[DFT-LDA] Ge2S2TeSe, sheet (remark: doubtful): work function = 5.1 eV
[r²SCAN] W2CoCu [P4/mmm, tetragonal]: volume = 13 Å³ per atom
[GGA-PBEsol] LaTeCl [P4/nmm, tetragonal], uniaxial strain ∥ [110]: -1.2%: volume = 27 Å³ per atom
[r²SCAN] PbSi3C2Ge2 [Cmm2, orthorhombic], -3% [001] uniaxial strain, lateral dimensions fixed: mean distance to the nearest neighbour = 2.091 Å, shortest distance from Pb to its first shell of neighbours = 2.479 Å, longest distance from Pb to its first shell of neighbours = 2.652 Å
[GGA-PBEsol] InAlPAs [R3m, rhombohedral], under biaxial strain of +2% in the (10-10) plane: energy relative to the unstrained cell = 7.638 meV/atom, mean in-plane stress, positive in tension = 2.513 GPa
[GFN1-xTB (tight binding)] PtSSe, sheet: mean in-plane Young's modulus of the sheet = 47.16 N/m
[Stillinger-Weber (force field)] HgZn4S5 [I-4m2]: volume = 21 Å³ per atom
[r²SCAN] SnWO5 [Pmn2_1, orthorhombic], at p = 6 GPa: volume = 14 Å³ per atom
[PBE+D3(BJ)] W3VS8 [P-6m2], -2.25% biaxial strain in the (0001) plane: density of states within about 0.4 eV of the Fermi level = 0.178 states/eV per atom, spin polarisation near the Fermi level = -15.31 %, largest spin moment on one atom = 0.631 μB, energy relative to the unstrained cell = 16.56 meV/atom, mean in-plane stress, positive in tension = -6.951 GPa
[GGA-PBE] Fe4Co3Pd [P4/mmm, tetragonal]: density = 8.661 g/cm³, mean distance to the nearest neighbour = 2.485 Å, lattice constant a = 3.947 Å, lattice constant c = 6.235 Å, mean distance from the Pd site to its 8 nearest neighbours = 2.577 Å
[GGA-PBEsol] Mg6AuSb [Amm2, orthorhombic]: volume = 21 Å³ per atom
[r2SCAN+rVV10] YSeH [P-6m2], -1.2% uniaxial strain along [11-20]: energy relative to the unstrained cell = 1.292 meV/atom, uniaxial stress, positive in tension = -2.050 GPa
[GGA-PBEsol] SrAgNiP2 [I-4m2, tetragonal]: energy of formation = -0.6 eV per atom
[rSCAN] FeCoGeSi [P2_1, monoclinic], under biaxial strain of +1.5% in the (001) plane: net moment = 0.3 μB per atom
[DFT-LDA] Cu2InGaO4 [C2/m], +2% uniaxial strain along [001], other dimensions held: mean electron mass = 0.46 electron masses
[CHGNet 0.3.0 (machine-learned potential)] SnGe3Si2N8 [Pm], +1.6% biaxial strain in the (001) plane: energy relative to the unstrained cell = 4.192 meV/atom, mean in-plane stress, positive in tension = 3.186 GPa